Computed values

Sn$_{3}$SeS$_{2}$ [Pnma], temperature: 300
functional: Boltzmann equation in r2SCAN+rVV10
average lattice thermal conductivity at room temperature from the Boltzmann transport equation with r2SCAN: 1.71 W m⁻¹ K⁻¹
lattice thermal conductivity along the least conductive direction at room temperature (BTE, r2SCAN): 0.91 W m⁻¹ K⁻¹
ratio of κ$_{L}$ in the most conductive direction to that in the least conductive at room temperature (Boltzmann transport, r²SCAN): 3.41
average frequency-normalised phonon linewidth at room temperature (Boltzmann transport, r2SCAN): 2.13 %
relative coherence contribution to the lattice thermal conductivity at room temperature (BTE, r2SCAN): 9.28 %

CaMgSn$_{2}$S$_{4}$ [R-3m]
functional: r2SCAN+rVV10
shear modulus: 35 GPa
Young's modulus of elasticity: 88 GPa

Gd$_{3}$O$_{3}$N [R3m]
functional: r2SCAN
crystal density: 8.62 g/cc
energy above the lowest-energy combination of other phases: 54 meV per atom
crystal binding energy relative to isolated atoms: 6.74 eV/atom

PbRh$_{2}$O$_{4}$ [P2$_{1}$/m]
functional: r2SCAN
ΔE$_{f}$: -1.0 eV/atom